Ba3Sr3Zn4 (space group Amm2) by r2SCAN → average QTAIM charge of Ba 0.93 e, average QTAIM charge of Sr 0.96 e, average QTAIM charge of Zn -1.32 e
Zr3Ti2Zn3 (space group Immm) by r2SCAN → average QTAIM charge of Zr 0.87 e, average QTAIM charge of Ti 0.52 e, average QTAIM charge of Zn -1.22 e
AlC2CuTi4 (space group P-6m2, no. 187) by r2SCAN → ρλ figure of merit along the worst transport axis 32.0 ×10⁻¹⁶ Ω m², degree of transport spin polarisation 16 %
AgGdRaSe3 (space group Cmcm, no. 63) by r²SCAN+rVV10 → effective hole mass parallel to a 0.41 m_e, hole effective mass along c 0.99 m_e, mh* along b 1.3 m_e
GePd7Sb2 (space group I4/mmm, no. 139) by r2SCAN → DOS(EF) 0.23 per eV per atom
BaFe4O11Ti2 (space group C2/c, no. 15) by r²SCAN+U → average QTAIM charge of Ba 1.60 e, average QTAIM charge of Fe 1.92 e, average QTAIM charge of Ti 2.33 e, average QTAIM charge of O -1.27 e
Al3CuMn2 (space group Cmmm, no. 65) by r2SCAN → EFG Vzz (Mn) 2.73 ×10²¹ V/m², quadrupole asymmetry parameter for manganese 0.42, Mn quadrupolar coupling magnitude 21.8 MHz, frequency of the uppermost Mn NQR line 6.33 MHz, EFG Vzz (Cu) 3.09 ×10²¹ V/m², quadrupole asymmetry parameter for copper 0.51
C4H9ClN2 (space group C2/c) by r²SCAN+rVV10 shifted to the HSE06 gap → n (E ∥ b, λ = 589 nm) 1.65, refractive index at 589 nm nearly normal to the bc plane 1.66, 589 nm refractive index for polarization 8° off the c-axis 1.70
CaMg5Y2 (space group I4/mmm, no. 139) by r2SCAN → yttrium 4d occupation number per atom 2.6, barycentre of the filled part of the Y 4d band referenced to the Fermi energy -1.08 eV
As4Ni3PdZr3 (space group Pm, no. 6) by r2SCAN → average QTAIM charge of Zr 1.62 e, average QTAIM charge of Ni -0.16 e, average QTAIM charge of Pd -0.62 e, average QTAIM charge of As -0.94 e
Na8Sb2Se (space group Immm, no. 71) by r²SCAN+rVV10 shifted to the HSE06 gap → calculated E_onset − Eg 0.31 eV, photon energy at which the direct absorption coefficient reaches 10 μm⁻¹ 2.37 eV, 589 nm absorption coefficient due to k-conserving transitions 7.5 per μm, theoretical maximum power conversion efficiency of a 0.5 μm thick solar cell from direct absorption 23.4 %
Sb2ZnZr (space group Amm2, no. 38) by r2SCAN → zirconium 4d occupation number per atom 3.3, barycentre of the filled part of the Zr 4d band referenced to the Fermi energy -2.05 eV, zinc 3d occupation number per atom 9.9, barycentre of the filled part of the Zn 3d band referenced to the Fermi energy -7.36 eV, antimony 5s occupation number per atom 1.7, barycentre of the filled part of the Sb 5s band referenced to the Fermi energy -9.28 eV
Mg3PdAu2 (space group P4/mmm) by r2SCAN → mean atoms-in-molecules (AIM) basin volume for Mg 5.6 Å3, mean atoms-in-molecules (AIM) basin volume for Pd 26.7 Å3, mean atoms-in-molecules (AIM) basin volume for Au 28.9 Å3
AuPaTe4Tl (space group P21/m, no. 11) by HSE06 → calculated E_gap with SO coupling 0.00 eV
Al2Pt4ScY (space group P-6m2, no. 187) by r2SCAN → ε″ (interband, 3 eV) 12, ε″ (interband, 5 eV) 8.1
ZnMnAlS4 (space group Imma) by r2SCAN → zinc 3d occupation number per atom 10, barycentre of the filled part of the Zn 3d band referenced to the Fermi energy -7.35 eV, manganese 3d occupation number per atom 5.2, barycentre of the filled part of the Mn 3d band referenced to the Fermi energy -3.68 eV, aluminum 3p occupation number per atom 1.7, sulfur 3p occupation number per atom 4.9